| compound | lab value | functional | remark | result |
|---|---|---|---|---|
| Ca₂SnO₄ (010) (Pbam)/LaRhO₃ (110) (Pnma) | - | r²SCAN+rVV10 | - | work of separation W_sep 1.80 J m⁻²; minimum atom–atom distance between film and substrate 2.01 Å; interfacial dipole 1.06 eV |
| Zn₀.₉₃₇₅Hg₀.₀₆₂₅Se/Mg₀.₈₁₂₅Hg₀.₁₈₇₅S on ZnSe(001) | - | HSE06 + spin-orbit coupling | - | conduction band offset (Mg0.8125Hg0.1875S relative to Zn0.9375Hg0.0625Se) -0.030 eV; valence band offset (Zn0.9375Hg0.0625Se relative to Mg0.8125Hg0.1875S) 1.151 eV; calculated bandgap of Zn0.9375Hg0.0625Se 2.073 eV; calculated bandgap of Mg0.8125Hg0.1875S 3.194 eV |
| TiNi2Ga on β-Ga2O3(100) | - | r²SCAN with HSE06 band edges | this method failed its lab check | Schottky barrier to the conduction band 0.14 eV; Schottky barrier to the valence band 4.05 eV |
| baddeleyite-structured ZrO₂ (111)–Cu (001) interface | - | r²SCAN+rVV10 | - | metal–substrate distance 1.82 Å |
| IrO₂ contact to 3C-SiC (110) | IrO2 on SiC (4H): Schottky barrier for electrons = 1.64 eV (298 K, as-deposited contact, zero-bias apparent barrier, I-V) | r²SCAN with HSE06 band edges | this method failed its lab check | Schottky barrier to the conduction band 1.46 eV; Schottky barrier to the valence band 0.76 eV |
| AlAs (110) (F4̄3m)/CdGeAs₂ (100) (I4̄2d) | - | r²SCAN+rVV10 | - | work of separation W_sep 0.84 J m⁻²; minimum atom–atom distance between film and substrate 2.38 Å; interfacial dipole 0.70 eV |
| CoB (210) (Pnma)/Mg₂Sn (110) (Fm3̄m) | - | r²SCAN+rVV10 | this method failed a lab check: work of separation | work of separation W_sep 2.24 J m⁻² |
| In₂S₃ (001) (I4₁/amd) on a GaN (112̄0) (P6₃mc) substrate | - | r²SCAN+rVV10 with HSE06 band edges | - | valence band offset (In₂S₃ relative to GaN) -0.68 eV; conduction band offset (In₂S₃ relative to GaN) -1.95 eV |
| W₀.₅Mo₀.₅Te₂/WS₂ vdW heterojunction | - | HSE06 with r²SCAN's spin-orbit shift | - | calculated bandgap of WS₂ 2.044 eV; calculated bandgap of W0.5Mo0.5Te2 1.286 eV |
| MgS/AlAs₀.₁₈₇₅P₀.₆₂₅Sb₀.₁₈₇₅ on Si₀.₁₂₅Ge₀.₈₇₅(110) | - | HSE06 + spin-orbit coupling | - | valence band offset (MgS relative to AlAs₀.₁₈₇₅P₀.₆₂₅Sb₀.₁₈₇₅) -2.450 eV; calculated bandgap of MgS 4.554 eV; calculated bandgap of AlAs₀.₁₈₇₅P₀.₆₂₅Sb₀.₁₈₇₅ 1.670 eV |
| Fm-3m ErAs(100) on P63/mmc Ru(0001) | - | r²SCAN+rVV10 | - | work of separation W_sep 2.66 J m⁻²; minimum atom–atom distance between film and substrate 2.51 Å; CPD -1.06 eV |
| amorphous-SiO₂/mostly crystalline HfO₂ interface with an oxide layer of Zr and Pb in a 75:25 ratio | - | r2SCAN meta-GGA | a learned potential made the glass | threshold voltage shift -0.246 V; additional thickness 2.746 Å; energy per cation relative to the crystalline oxide 0.109 eV |